Calculated properties

When ScGa2O2 (P21/c) is calculated with r2SCAN, the calculated E_gap is 0.0 eV.